Computed values

r²SCAN predicts that the (1 1 0) face of nickel chromium sulfide Ni2CrS4 (space group Imma, no. 74) has a r2SCAN-calculated energy of nondissociative adsorption of CH4 of -0.10 eV. r²SCAN gives the (11-20) face of YAg2Zn3 intermetallic (space group P6/mmm, no. 191) a r2SCAN-calculated energy of nondissociative adsorption of CH4 of -0.29 eV. r²SCAN predicts that the (1 0 1) face of Cu2Ga2TeS3 (space group C2, no. 5) has a r2SCAN-calculated energy of nondissociative adsorption of CH4 of -0.10 eV. r²SCAN predicts that the (0001) surface of PrAuGa2 (space group R-3m) has a r2SCAN-calculated energy of nondissociative adsorption of CH4 of -0.24 eV. r²SCAN gives the (1 0 1) face of scandium oxide Sc5O7 (space group C2/m, no. 12) a r2SCAN-calculated energy of nondissociative adsorption of CH4 of -0.16 eV. r²SCAN gives the (0 0 1) face of lutetium yttrium iridium boride LuYIr8B8 (space group P-4m2, no. 115) a r2SCAN-calculated energy of nondissociative adsorption of CH4 of -0.26 eV. r²SCAN predicts that the (1 0 0) face of Ti5V intermetallic (space group Amm2, no. 38) has a r2SCAN-calculated energy of nondissociative adsorption of CH4 of -0.12 eV. r²SCAN gives the (0 1 1) face of ScFeAl intermetallic (space group Amm2, no. 38) a r2SCAN-calculated energy of nondissociative adsorption of CH4 of -0.19 eV. r²SCAN gives the (0 1 0) face of tantalum monoboride (space group Cmcm, no. 63) a r2SCAN-calculated energy of nondissociative adsorption of CH4 of -0.11 eV. r²SCAN gives the (1 1 1) face of L12 TaIr3 (space group Pm-3m, no. 221) a r2SCAN-calculated energy of nondissociative adsorption of CH4 of -0.07 eV. r²SCAN predicts that the (10-10) face of scandium iron antimonide Sc6FeSb2 (space group P-62m, no. 189) has a r2SCAN-calculated energy of nondissociative adsorption of CH4 of -0.17 eV. r²SCAN gives the (0 1 0) face of Mg2TiIr3 intermetallic (space group Cmmm, no. 65) a r2SCAN-calculated energy of nondissociative adsorption of CH4 of -0.09 eV. r²SCAN predicts that the (0 0 1) face of strontium iridium silicide SrIr2Si2 (space group I4/mmm, no. 139) has a r2SCAN-calculated energy of nondissociative adsorption of CH4 of -0.13 eV. r²SCAN predicts that the (010) surface of As2TeSe2 (space group P21/c) has a r2SCAN-calculated energy of nondissociative adsorption of CH4 of -0.08 eV. r²SCAN gives the (1 1 0) face of chalcopyrite silver gallium selenide a r2SCAN-calculated energy of nondissociative adsorption of CH4 of -0.09 eV. r²SCAN predicts that the (1 1 0) face of zinc blende ZnPo has a r2SCAN-calculated energy of nondissociative adsorption of CH4 of -0.08 eV.